DFT results

Q: What does r2SCAN meta-GGA give for Fe<sub>8</sub>Rh<sub>3</sub>Pd in P4/nmm (remark: the magnetic order is undecided)?
A: The magnetic moment is 2.3 μB per atom.

Q: What does r2SCAN meta-GGA give for Cr<sub>3</sub>Ga in Pm-3n?
A: The magnetic moment is 0.0 μB per atom.

Task: estimate the r2SCAN meta-GGA result for Ti<sub>2</sub>CuSn in Ama2.
Answer: magnetic moment 0.0 μB per atom

Task: estimate the r2SCAN+rVV10 result for Bi<sub>3</sub>S<sub>5</sub> in P1.
Answer: magnetic moment 0.0 μB per atom

Q: What does r2SCAN+rVV10 give for AuGaTiS<sub>4</sub> in P2<sub>1</sub>/c?
A: The magnetic moment is 0.0 μB per atom.

Task: estimate the r2SCAN+U result for Fe<sub>3</sub>Sc<sub>2</sub>GaO<sub>9</sub> in P-3c1.
Answer: magnetic moment 0.0 μB per atom

Q: What does r2SCAN meta-GGA give for TaMoO in P4/mmm?
A: The magnetic moment is 0.0 μB per atom.

Q: What does r2SCAN meta-GGA give for Cr<sub>2</sub>UO<sub>6</sub> in P-31m?
A: The magnetic moment is 0.0 μB per atom.

Q: What does r2SCAN meta-GGA give for ZnScO<sub>2</sub> in P3m1?
A: The magnetic moment is 0.0 μB per atom.

Task: estimate the r2SCAN meta-GGA result for Co<sub>3</sub>MoN<sub>4</sub> in P-43m.
Answer: magnetic moment 0.0 μB per atom

Q: What does r2SCAN+rVV10 give for SnO (tin monoxide) in Pbca?
A: The magnetic moment is 0.0 μB per atom.

Q: What does r2SCAN+rVV10 give for MnTaNb<sub>2</sub>S<sub>6</sub> in P6<sub>3</sub>/mcm?
A: The magnetic moment is 0.4 μB per atom.

Task: estimate the SCAN result for B<sub>28</sub>C<sub>3</sub> in P1.
Answer: magnetic moment 0.0 μB per atom

Task: estimate the r2SCAN+rVV10 result for ZnRh<sub>2</sub>SiS<sub>6</sub> in Cm.
Answer: magnetic moment 0.0 μB per atom

Q: What does r2SCAN meta-GGA give for Mg<sub>6</sub>Sn<sub>5</sub>P<sub>12</sub> in I-43m?
A: The magnetic moment is 0.0 μB per atom.

Q: What does r2SCAN meta-GGA give for Be15Si2P10 in Imm2?
A: The magnetic moment is 0.0 μB per atom.

Q: What does r2SCAN meta-GGA give for MgIrZn2 in Fm-3m?
A: The magnetic moment is 0.0 μB per atom.

Q: What does r2SCAN meta-GGA give for famatinite Ga<sub>3</sub>AlAs<sub>4</sub>?
A: The magnetic moment is 0.0 μB per atom.

Task: estimate the r2SCAN+rVV10 result for NaGaSe<sub>2</sub> in I4/mcm.
Answer: magnetic moment 0.0 μB per atom

Q: What does r2SCAN meta-GGA give for MnFe<sub>3</sub>B<sub>5</sub> in Cmcm?
A: The magnetic moment is 0.0 μB per atom.

Q: What does r2SCAN meta-GGA give for GeNb<sub>2</sub>O<sub>5</sub> in P-1 (remark: the magnetic order is undecided)?
A: The magnetic moment is 0.0 μB per atom.

Q: What does r2SCAN+rVV10 give for HgGa<sub>2</sub>S<sub>2</sub> in C2/m?
A: The magnetic moment is 0.0 μB per atom.

Task: estimate the r2SCAN meta-GGA result for Co<sub>2</sub>CuAl<sub>3</sub> in P4/mmm.
Answer: magnetic moment 0.0 μB per atom

Q: What does r2SCAN meta-GGA give for Hf<sub>3</sub>N in P2<sub>1</sub>/m?
A: The magnetic moment is 0.0 μB per atom.

Q: What does r2SCAN meta-GGA give for Ca<sub>3</sub>ZrO<sub>5</sub> in Pnma?
A: The magnetic moment is 0.0 μB per atom.

Q: What does r2SCAN+rVV10 give for As<sub>2</sub>TeS<sub>2</sub> in C2?
A: The magnetic moment is 0.0 μB per atom.

Task: estimate the r2SCAN meta-GGA result for Ba<sub>2</sub>Fe<sub>2</sub>O<sub>5</sub> (dibarium ferrite) in Cmcm.
Answer: magnetic moment 0.0 μB per atom

Q: What does r2SCAN meta-GGA give for Ge<sub>2</sub>TaO<sub>6</sub> in Pc?
A: The magnetic moment is 0.0 μB per atom.

Task: estimate the r2SCAN+rVV10 result for Ru<sub>3</sub>As<sub>2</sub> in P2<sub>1</sub>/m.
Answer: magnetic moment 0.0 μB per atom

Task: estimate the r2SCAN meta-GGA result for SmGdCrNiSi4 in Pmmn (remark: 4f moments left out).
Answer: magnetic moment 0.0 μB per atom

Q: What does r2SCAN+U give for Mn3InF9 in Cm?
A: The magnetic moment is 0.0 μB per atom.

Q: What does r2SCAN+rVV10 give for BiNbO<sub>3</sub> in P-1?
A: The magnetic moment is 0.0 μB per atom.